Simulation summary

Crystal & Space group & Functional & Elastic Debye temperature θD [K] \\
\hline
TiSi₃C₄ & P3m1 & GAM & 874.7 \\
NiCuGa₂ & I4̄m2 & DFT-PBEsol & 328.6 \\